{"formula": "diamond-cubic germanium", "sg": "#227", "case": "arsenic-bismuth pair (AsGe–BiGe), at the measured lattice, charge 0, atom: Ge with 1 As at 2.44 Å and 3 Ge at 2.45 to 2.46 Å, 2.4 Å from the defect", "xc": "r2SCAN ΔSCF", "remark": "such values missed their lab check; one k-point can split like atoms by about 0.3 eV", "core-level Ge 2p binding-energy shift (relative to the perfect crystal) [eV]": 0.05, "initial-state part of the Ge 2p shift (relative to the perfect crystal) [eV]": 0.10, "final-state (screening) part of the Ge 2p shift (relative to the perfect crystal) [eV]": -0.05}